Task: estimate the rMS-RPBEl result for rhombohedral Rh3CuLi2S6 in R-3 (remark: doubtful: the cell and its end members may not have kept one structure).
Answer: formation energy referenced to the P-3m1 phases of LiRhS2 and CuRhS2 4.784 meV atom⁻¹